Task: estimate the HSE06 result for substitutional rhenium on the silicon site in beta-Si3N4 (net charge +2, electron spin 1/2, roughly Cs local symmetry).
Answer: net spin on all the N atoms 0.27 electrons, net spin on all the Re atoms 0.66 electrons and net spin on all the Si atoms 0.07 electrons